r2SCAN+rVV10 gives one Zn atom on free-standing graphene with a four-atom hole (one C and its three neighbours) whose 6 rim atoms each carry one H (at the transition state for passing through) a shortest Zn-H distance of 2.27 Å.